Computed values

formula; system; theory; remark; result
the reaction Ti(CH3CH(CH3)O)4* → Ti(CH3CH(CH2)O)(CH3CH(CH3)O)3* + H* on Si/Ti-terminated Ti5Si3(0001); -; r²SCAN+rVV10//rev-vdW-DF2; "this method puts whole depositions too far uphill; run without spin, with rev-vdW-DF2's change with spin added; the program warned about an electronic state"; reaction energy E_rxn, non-interacting separate adsorbates -1.31 eV
β-Si3N4(0001) with NH2 and NH coverages of 6.0 and 6.0 nm⁻²; "etch step (*N)2SnF2 + HF(g) + H2O(g) → (*N)SnF3···*NH + H2O(g) (HF adding across the Sn-N back bond, with H2O as the proton's relay; once the site has reacted with 1 HF; Sn in place of the reacting Si atom; the site also has a dative bond to *NH2), 1.50 nm² surface cell"; RPBE//r²SCAN+rVV10; not checked against measurements; "reaction energy ΔEr (free reactants → free products) -0.19 eV; reaction energy before product desorption (relative to isolated reactants) -0.47 eV; desorption energy E_des of the volatile product 0.28 eV"
ZrO2 (amorphous); reaction Zr-O + H2S → Zr-SH + H-O of one molecule with one Zr-O bond, one representative bond, d(Zr–O) = 2.04 Å, forming ∠Zr–O–Zr = 106° and 142°, attacked Zr bound to 6 O, leaving O to 3 Zr; r²SCAN+rVV10; "this method missed its lab check on reaction energies; a learned potential made the glass; other bonds change too; the search is unsure in glasses with a metal; the attacked bond doesn't fully break"; overall reaction energy from the free gas molecule and guest-free glass to the product (negative if downhill) 1.49 eV
CF3C(O)O* → CF3CO* + O* on Rh(100); -; optB88-vdW//rev-vdW-DF2; not checked against measurements; reaction energy E_rxn, non-interacting separate adsorbates -0.20 eV
reaction Al(hfac)(CH3)* → Al(CH3)* + hfac* on Al/Cu-terminated θ-CuAl2(101); hfac: hexafluoroacetylacetonate; rev-vdW-DF2; "this method puts whole depositions too far uphill; the surface itself rearranges"; reaction energy E_rxn, non-interacting separate adsorbates 0.96 eV
amorphous HfAl2O5; reaction Al-O + HCl → Al-Cl + H-O of one molecule with one Al-O bond, lowest found in a search over such bonds; PBE0-D3(BJ) on r²SCAN+rVV10 geometries; "the same calculation in r2SCAN+rVV10 missed its lab check on reaction energies; a learned potential made the glass; the search is unsure in glasses with a metal; includes a lasting rearrangement of the glass"; overall reaction energy from the free gas molecule and guest-free glass to the product (negative if downhill) -0.59 eV
HfHF* dissociation to HfH* + F* on the HfN(100) surface exposing both Hf and N; -; optB88-vdW//rev-vdW-DF2; this method puts whole depositions too far uphill; reaction energy E_rxn, non-interacting separate adsorbates 0.82 eV
the reaction RuO3* → RuO2* + O* on Al/Ru-terminated RuAl(110); -; RPBE//rev-vdW-DF2; this method puts whole depositions too far uphill; reaction energy E_rxn, non-interacting separate adsorbates -0.35 eV
dissociation step Mo(NH3)(PF3)4(ad) → Mo(PF3)4(ad) + NH3(ad) on β-Mo2N(001) with mixed Mo/N termination; -; rev-vdW-DF2; "this method puts whole depositions too far uphill; the program warned about an electronic state"; reaction energy E_rxn, non-interacting separate adsorbates -1.60 eV
H/InN(000-1), with the reaction site excluded from the H coverage; reaction C2H5* + H* → C2H6(g) (recombinative desorption) at two neighbouring top atoms (N-C2H5 and N-H), θ_H = 0.75 ML, cell area 1.30 nm²; rev-vdW-DF2//r²SCAN+rVV10; "not checked against measurements; its electronic state is in doubt"; "ΔEr to the adsorbed product state, prior to desorption 3.64 eV; energy of desorption of the gaseous product 0.21 eV"
hydroxylated m-HfO2(001) surface with 7.6 nm⁻² of bridging OH; "reaction O-H* + (O)2SiCl2* → (O)3SiCl* + HCl (later ligand exchange; following O-H* + SiCl4 → O-SiCl3* + HCl and then O-H* + O-SiCl3* → (O)2SiCl2* + HCl; the grafted Si is bonded to three O of the surface), 1.06 nm² supercell"; RPBE//r²SCAN+rVV10; not checked against measurements; "energy of reaction including desorption of the gaseous product 1.08 eV; ΔE_rxn to the separated products at the best site found 0.54 eV"
α-cristobalite SiO2(101) with 4.9 single silanols per nm²; "reaction O-BEt2* + O3 → O-BEt(OOOEt)* (oxidant's insertion; following O-H* + BEt3 → O-BEt2* + C2H6; the grafted B is bonded to one O of the surface), 1.63 nm² cell"; ωB97M-V//r²SCAN+rVV10; not checked against measurements; energy of reaction, from isolated reactants to product -3.84 eV
surface reaction Al(CH3)F2* → Al(CH3)F* + F* on aluminum-terminated D023-ZrAl3(110); -; r²SCAN+rVV10//rev-vdW-DF2; this method puts whole depositions too far uphill; reaction energy E_rxn, non-interacting separate adsorbates 0.29 eV
the reaction Ni(tmeda)Cl* + Al(CH3)2Cl2* → Ni(tmeda)(CH3)Cl* + Al(CH3)Cl2* on Al-terminated NiAl(100); tmeda: tetramethylethylenediamine; optB88-vdW//rev-vdW-DF2; "this method puts whole depositions too far uphill; a bond is so stretched that an adsorbate may be little more than its pieces"; reaction energy E_rxn, non-interacting separate adsorbates 0.35 eV
the reaction Ni(tmeda)Cl2* + B* → Ni(tmeda)Cl* + BCl* on Ni(111); tmeda: tetramethylethylenediamine; RPBE//rev-vdW-DF2; this method puts whole depositions too far uphill; reaction energy E_rxn, non-interacting separate adsorbates -1.79 eV
decomposition of adsorbed CH3NCH to adsorbed CH3N and adsorbed CH on Co/Si-terminated CoSi2(110); -; rev-vdW-DF2; not checked against measurements; reaction energy E_rxn, non-interacting separate adsorbates -0.47 eV
hydroxylated bixbyite In2O3(111), with 3.4 bridging OH per nm²; reaction O-H* + GaCl3 → O-GaCl2* + HCl (first ligand exchange), 1.78 nm² cell; RPBE//r²SCAN+rVV10; "not checked against measurements; other bonds change too"; "net reaction energy including product desorption, from separated reactants to separated products -0.35 eV; energy of the adsorbed products relative to the separated reactants, before desorption -0.41 eV; energy of desorption of the gaseous product 0.06 eV"
decomposition of surface-bound CO2 to surface-bound CO and O on Ir(211) already carrying 5.5 O adatoms per nm²; surface cell area 1.09 nm²; rev-vdW-DF2; not checked against measurements; reaction energy E_rxn, non-interacting separate adsorbates -0.03 eV
reaction Al(iPr-amd)(C2H5)* → Al(C2H5)* + iPr-amd* on Al/Cu-terminated η2-CuAl(001) (axes b < c < a); iPr-amd: N,N'-diisopropylacetamidinate; r²SCAN+rVV10//rev-vdW-DF2; this method puts whole depositions too far uphill; reaction energy E_rxn, non-interacting separate adsorbates 0.59 eV
amorphous InGaZnO4; reaction Ga-O + H2O → Ga-OH + H-O of one molecule with one Ga-O bond, at one 1.84 Å bond picked for a low transition state and for a low product, with the attacked Ga bonded to 4 O, and the leaving O to 2 Ga and 1 Zn at angles of 111° and 123° to the bond; r²SCAN+rVV10; "this method missed its lab check on reaction energies; a learned potential made the glass; other bonds change too; the search is unsure in glasses with a metal; the molecule splits at another bond first; the attacked bond doesn't fully break"; overall reaction energy from the free gas molecule and guest-free glass to the product (negative if downhill) -0.90 eV
amorphous SiCN:H dielectric whose H atomic fraction is 21% (represented by Si46N32C26H28); reaction Si-H + H2 → Si-H + H2 of one molecule with one Si-H bond, for cleavage of one typical Si–H bond of length 1.49 Å, Si center bound to 1 H, 1 N and 2 C, departing H bound to 1 Si; r²SCAN on r²SCAN+rVV10 geometries; "the same calculation in r2SCAN+rVV10 missed its lab check on reaction energies; the glass is a bond-switching model; this glass's gap and easiest reactions may be those of defects; an exchange, so it measures only a rearrangement of the glass"; net reaction energy (zero at infinitely separated molecule and glass, byproduct evolved as free gas, exothermic negative) 0.00 eV
bromine transfer from adsorbed SiBr2N(CH3)2 to the Si-terminated HfSi(210) surface (b < c < a setting) to form adsorbed SiBrN(CH3)2; -; optB88-vdW//rev-vdW-DF2; "not checked against measurements; a bond is so stretched that an adsorbate may be little more than its pieces"; reaction energy E_rxn, non-interacting separate adsorbates -0.77 eV
otherwise clean 2×1-reconstructed Ge(001) under an in-plane strain of −3.0%; "reaction SiH2* → SiH* + H* (decomposition of an adsorbed fragment; the group's H moves to a surface Ge atom that is bonded to its site) bridging neighbouring atoms of two dimers in one row (Ge and Ge), 2.41 nm² surface cell"; RPBE//r²SCAN+rVV10; not checked against measurements; reaction energy to the product, at the best site found 0.01 eV
(100)-oriented LiF surface; ligand transfer F* + BF2Cl → Cl* + BF3, which hands Cl to a top Li atom (originally bonded to 5 F), 1.18 nm² surface cell; HSE06-D3(BJ)//r²SCAN+rVV10; "not checked against measurements; the product has a lower form"; "reaction energy ΔE = E(separated products) − E(separated reactants) 1.18 eV; ΔE_des of the gaseous product 1.00 eV"
Ru(10-10) with 1.1×10¹⁴ O/cm² on its terrace; etch step *RuO3 + *O → RuO4(g) (the Ru is an adatom, and takes O from the terrace), 0.92 nm² surface cell; RPBE//r²SCAN+rVV10; "not checked against measurements; its electronic state is in doubt; r2SCAN+rVV10's magnetism here may be an artefact"; "reaction energy with the separated products as the final state 5.29 eV; reaction energy with the products still adsorbed 0.11 eV; ΔE_des of the gaseous product 5.18 eV"
silicon-rich hydrogenated amorphous silicon nitride (SiN:H) with 13% H (modelled as Si52N56H16); reaction Si-Si + HCl → Si-Cl + H-Si of one molecule with one Si-Si bond, at one 2.44 Å bond picked as typical, with the attacked Si bonded to 3 N and 1 Si, and the leaving Si to 3 N and 1 Si at angles of 90°, 114° and 119° to the bond; r²SCAN on r²SCAN+rVV10 geometries; "the same calculation in r2SCAN+rVV10 missed its lab check on reaction energies; the glass is a bond-switching model"; overall reaction energy from the free gas molecule and guest-free glass to the product (negative if downhill) 1.89 eV
the reaction SiH2Cl2* → SiHCl2* + H* on Si-terminated tetragonal WSi2(112) precovered with 12.9 O per nm²; 1.24 nm² cell; optB88-vdW//rev-vdW-DF2; "not checked against measurements; the surface itself rearranges; may include a further rebuilding of the surface"; reaction energy E_rxn, non-interacting separate adsorbates -0.25 eV
Br-loss step SiBrI* → SiI* + Br* on the ScSi(010) slab (Sc/Si-terminated, bulk cell edges c < a < b); -; optB88-vdW//rev-vdW-DF2; not checked against measurements; reaction energy E_rxn, non-interacting separate adsorbates -1.72 eV
surface reaction WO2(C2H5)Cl* + H* ⟶ WO2Cl* + C2H6* on the W(110) slab; -; rev-vdW-DF2; this method puts whole depositions too far uphill; reaction energy E_rxn, non-interacting separate adsorbates 0.29 eV
non-crystalline SiC hydrogenated to 42 at.% H (cell formula Si40C44H60); reaction Si-C + H2S → Si-SH + H-C of one molecule with one Si-C bond, single typical site, bond length 1.9 Å, first shell of target Si: 4 C, of leaving C: 2 H and 2 Si, angles to the bond at C: 106°, 108°, 109°; r²SCAN+rVV10; "this method missed its lab check on reaction energies; the glass is a bond-switching model"; overall reaction energy from the free gas molecule and guest-free glass to the product (negative if downhill) 2.27 eV
carbon-doped oxide (SiCOH) with one CH3 for every three Si (amorphous Si30C10O55H30 model); reaction Si-O + H2S → Si-SH + H-O of one molecule with one Si-O bond, for one 1.63 Å Si–O bond chosen for its low-energy transition state, attacked Si coordinated by 4 O, leaving O by 2 Si, Si–O–Si angle 126°; r²SCAN on r²SCAN+rVV10 geometries; "the same calculation in r2SCAN+rVV10 missed its lab check on reaction energies; the glass is a bond-switching model"; overall reaction energy from the free gas molecule and guest-free glass to the product (negative if downhill) 0.84 eV
ZnSnO3 (amorphous); reaction Zn-O + NH3 → Zn-NH2 + H-O of one molecule with one Zn-O bond, a single bond of length 2.01 Å selected for low TS energy, target Zn bound to 4 O, departing O bound to 2 Sn plus 1 Zn at 98° and 132° from the bond; r²SCAN+rVV10; "this method missed its lab check on reaction energies; a learned potential made the glass; other bonds change too; the search is unsure in glasses with a metal; the energy may include a settling of the glass"; overall reaction energy from the free gas molecule and guest-free glass to the product (negative if downhill) 0.53 eV